Calculations on Se2S [C2] with PET-OMAD-S+D3(BJ) (machine-learned potential) (remark: doubtful: the cell and its end members may not have kept one structure) yield a ΔE_mix vs. P3221 Se and P3221 S of 24.69 meV atom⁻¹.